{"formula": "TiO2 (amorphous)", "case": "reaction Ti-O + H2O → Ti-OH + H-O of one molecule with one Ti-O bond, at one 2.02 Å bond picked as typical, with the attacked Ti bonded to 6 O, and the leaving O to 3 Ti at angles of 101° and 138° to the bond, in the product", "xc": "r2SCAN+rVV10", "remark": "a learned potential made the glass; other bonds change too; the attacked bond doesn't fully break", "q_Bader(attacked Ti) [e]": 2.35, "Bader charge on the leaving O atom [e]": -1.30, "QTAIM charge of the molecule's O atom [e]": -1.25, "Bader effective charge of the H atom that undergoes transfer [e]": 0.64}